[DD-PBE0 on HSE06 geometries] hexagonal La2O3 (P-3m1), Zr on La's site next to a vacancy of O, charge +2, spin 1/2, on the O site with 4 La at a mean 2.39 Å, about C3v symmetry, nucleus: La with 7 O at 2.35 to 2.79 Å, 3.72 Å from the atom with the most spin (remark: hardly checked against measurements for such a metal; the orbital term is left out, and may be large; the isotropic part lacks core polarization): ¹³⁹La Fermi contact hyperfine coupling = 37.3 MHz, axial component T of the ¹³⁹La A-tensor (A∥ = a_iso + 2T) = 3.50 MHz